FeRuLaP2 [I-4m2]; r2SCAN meta-GGA; atomic volume: 16.9 Å³/atom
Ag6Ba2As5 [I4/mmm]; SevenNet-l3i5 (machine-learned potential) (remark: without LO-TO splitting); maximum zone-center phonon frequency (no LO-TO splitting): 173 1/cm
InRu3Zr2 [P4/mmm], neutral zirconium vacancy, vs. pure elements, 24 atoms/cell; r²SCAN+D3(BJ)-ATM; formation enthalpy: 5.76 eV
Ga3InZn4La2 [P-4m2]; HSEsol; electronic density of states near the Fermi level (within about 0.4 eV): 0.234 states/eV per atom
Co3NiCu3 [R3m]; r2SCAN meta-GGA; electronic density of states near the Fermi level (within about 0.4 eV): 0.726 states/eV per atom; spin polarization P close to the Fermi level: -62.77 %; maximum local spin moment: 1.879 Bohr magnetons
Zr3Pt3Zn2Ga [Amm2]; r2SCAN meta-GGA; avg. distance from Zn to its 4 NNs: 2.642 angstrom
ZrSr3Ba3O8 [C2/m]; rigid-ion Morse (force field); G_VRH: 34.27 GPa; VRH Young's modulus: 86.89 GPa; highest phonon frequency at q = 0 for the cell used in the calculation: 663.0 1/cm; ΔE_mix vs. Fm-3m Sr6ZrO8 and Fm-3m Ba6ZrO8: 20.70 meV atom⁻¹; Hill-averaged Poisson ratio: 0.268; longitudinal wave velocity of the polycrystalline aggregate: 4.607 km/s
Heusler AlAu2Sc; vdW-DF-cx; electronic density of states near the Fermi level (within about 0.2 eV): 0.448 states/eV per atom; average vF: 7.085 10⁵ m/s
CuScSe2(11-20) [P3m1], t_film = 7.8 Å; MACE-MPA-0 (machine-learned potential); surface energy σ: 0.47 J/m^2
Ir5MnV4 [P4/mmm], substitutional tantalum on the vanadium site (site 2 of 2), 12.5% Ta substitution; DFT (PBEsol); electronic density of states near the Fermi level (within about 0.4 eV): 1.083 states/eV per atom; spin polarization P close to the Fermi level: 3.65 %
AgRhMg3 [Cmcm], neutral magnesium vacancy (next to 2 Ag, 9 Mg and 3 Rh), 30-site supercell; DFT (PBEsol); electronic density of states near the Fermi level (within about 0.4 eV): 0.413 states/eV per atom
Ga5RuHf [P4/mmm], substitutional titanium on the hafnium site, 1 out of 4; r²SCAN+SOC; electronic density of states near the Fermi level (within about 0.4 eV): 0.355 states/eV per atom
Zn9Mg2Sr [C2/m]; HSE03; electronic density of states near the Fermi level (within about 0.4 eV): 0.267 states/eV per atom
Co2AsPS2 [Pm]; PET-OMat-S (machine-learned potential); atomic volume: 14.3 Å³/atom
Hf2Ta5NbC6 [R3m], far pair; r2SCAN meta-GGA; electronic density of states near the Fermi level (within about 0.4 eV): 0.382 states/eV per atom; pair interaction energy (negative = attractive): -0.040 eV
chalcopyrite copper aluminium ditelluride, substitutional iron on the copper site, 1 out of 8; r2SCAN meta-GGA; substitutional energy: 0.95 eV
PtSSe [P-3m1], neutral platinum vacancy, 24-site supercell; rev-vdW-DF2; electronic density of states near the Fermi level (within about 0.4 eV): 0.250 states/eV per atom
InBaP [Pnma]; SevenNet-0 (machine-learned potential); bulk modulus: 34 GPa
Sc6Te3SeS2(010) [C2/m], t_film = 11.6 Å; HSE12s (remark: doubtful: it includes the strain energy of another functional's geometry); surface energy σ: 0.96 J/m^2
TiCd2Li2 [P4/m]; GAM; electronic density of states near the Fermi level (within about 0.4 eV): 0.790 states/eV per atom; spin polarization P close to the Fermi level: 38.16 %; maximum local spin moment: 1.622 Bohr magnetons
Bi6Sb6O6AsS11 [Cmm2]; TM; computed energy gap between occupied and unoccupied states: 0.000 eV
Ni3PdPtFe5 [P4mm]; r2SCAN meta-GGA; magnetization M: 1.74 μ_B/atom
RbNa2TaSe4 [I-42m], (100) surface, 15.1 Å film; DFT (PBEsol); electron affinity (EA): 3.90 eV
In5AlP6 [Pmm2], Ge substituting for In (site 2 of 3), 1 in 10; SCAN+rVV10 (remark: doubtful: it includes the strain energy of another functional's geometry); substitutional energy: 1.45 eV
TiNa2O3(001) [C2/c], t_film = 5.0 Å; PBEsol+U (remark: doubtful: it includes the strain energy of another functional's geometry); surface energy σ: 0.90 J/m^2
Sb3Te2(11-20) [R-3m], t_film = 10.5 Å; HSE06 hybrid DFT; electronic density of states near the Fermi level (within about 0.2 eV): 0.292 states/eV per atom
tolbachite (copper dichloride) [C2/m], two-dimensional structure, 2 ML; r²SCAN+D3(BJ); electron affinity (EA): 6.36 eV
ZnLi4N2(11-20) [R-3m], t_film = 9.0 Å; HSE06 hybrid DFT; computed lowest direct band-gap energy E_dir: 2.283 eV
AlAuTi [F-43m], substitutional lead on the aluminum site, 1 out of 8; r2SCAN meta-GGA; substitutional energy: 1.53 eV
eta-Cu2Ti4O, substitutional hafnium on the titanium site (6-fold site), 1 out of 16; DFT-LDA (remark: doubtful: it includes the strain energy of another functional's geometry); substitutional energy: 0.35 eV
PtLaSiGe [Amm2]; mBEEF; atomic volume: 19.9 Å³/atom
ST12 germanium(100), 5.9 Å layer with hydrogen surface passivation; LAK; electron affinity (EA): 3.43 eV